Simulation summary

* monoclinic HfO2 (P21/c), interstitial Rh, net spin 0 μB at charge +3 and 1 μB at charge +2: DD-r2SCAN (remark: a lower electronic state was found; from an extrapolated curve; such barriers missed their lab check, and real ones can be far lower) ΔE$_{b}$ for electron capture, q = +3 (classical, from potential energy curves along the configuration coordinate) 1.26 eV